Calculated properties

Formula & Space group & Case & Functional & Remark & Surface energy σ [J m⁻²] \\
\hline
HfTi$_3$C$_2$N$_2$ & P4mm, no. 99 & (110) surface plane, film thickness 4.4 Å & DFT-PBEsol & - & 1.72 \\
HfZr$_3$Au$_2$ & P4mm, no. 99 & (110) surface plane, film thickness 9.2 Å & optB86b-vdW & doubtful: it includes the strain energy of another functional's geometry & 2.01 \\
Sc3O & R-3c & (10-10) surface, 8.1 Å film & MACE-MPA-0 (machine-learned potential) & - & 1.39 \\
Tl$_2$HgBr$_4$ & C2/m, no. 12 & (100) surface plane, film thickness 11.8 Å & PET-MAD-S 1.6 (machine-learned potential) & - & 0.16 \\
Mg$_5$Ga$_2$ & C2/c, no. 15 & (001) surface plane, film thickness 4.5 Å & DFT (LDA) & doubtful: it includes the strain energy of another functional's geometry & 0.89 \\
InAlSb2 & R3m & (11-20) surface, 9.0 Å film & PET-OMat-S+D3(BJ) (machine-learned potential) & - & 0.61 \\
BiSO$_3$F & P2$_1$/m, no. 11 & (010) surface plane, film thickness 14.2 Å & DFT-HSE06 & doubtful: it includes the strain energy of another functional's geometry & 0.24 \\
AlCu & P2$_1$/m, no. 11 & (010) surface plane, film thickness 10.0 Å & EAM (force field) & - & 1.27 \\